Computed values

Within r²SCAN, a (111)-oriented Fe2MnSi surface (Fm-3m, #225) (top layer Fe, then Si) is found to have an electron work function of 3.55 eV. Within r²SCAN, a (10-11)-oriented rhombohedral tetraboron carbide surface (R-3m, #166) (top layer half a layer of B, then C) is found to have an electron work function of 5.76 eV. The (001) surface of La4NiSn8 (Pmm2) (ending in La over Sn and Sn) was studied in r²SCAN, where its electron work function equals 2.18 eV. a (011)-oriented Mg6In5Sn surface (Immm, #71) (top layer half a layer of Mg, then In, Mg, In, Mg, In, Mg, In, Mg and In) was studied in r²SCAN, where its electron work function equals 3.83 eV. a (0001)-oriented Ti4SnS8 surface (R-3m, #166) (top layer half a layer of Sn, then 4 S) was studied in r²SCAN, where its electron work function equals 4.30 eV. Within r²SCAN, a (100)-oriented V7Ge surface (Pm-3, #200) (top layer V, then 3 V) is found to have an electron work function of 3.92 eV. Within r²SCAN, a (103)-oriented PdPt2 surface (I4/mmm, #139) (top layer PdPt2, then PdPt2) is found to have an electron work function of 5.53 eV. a (0001)-oriented Fe2Al surface (P-3m1, #164) (top layer Fe, then Fe) was studied in r²SCAN, where its electron work function equals 3.96 eV.